Computed values

rev-vdW-DF2 gives the transition state for N diffusion into Cu(100) (N areal density 1.7 nm⁻², path endpoints: lowest-energy subsurface sites ≤ 2.15 Å and 2.15–4.3 Å deep) a height of the nitrogen atom over the uppermost atoms of the pristine surface of -2.21 angstrom, a shortest d(N–Cu) of 1.83 angstrom and a Bader charge on N of -1.05 e.